Simulation summary

According to rev-vdW-DF2, O diffusion in Mo (bulk) (remark: the same calculation in r2SCAN missed its lab check) has an excess energy of O on a substitutional site over the most favorable O configuration there of 0.27 eV and an excess energy of O on an interstitial site over the most favorable O configuration there of 0.00 eV. At the r²SCAN level, O diffusion along the Σ11 symmetric tilt grain boundary of fcc Ir with boundary plane (113) and tilt axis [1-10] (remark: this method missed its lab check) shows an excess energy of O on a substitutional site over the most favorable O configuration there of 0.00 eV and an excess energy of O on an interstitial site over the most favorable O configuration there of 0.49 eV.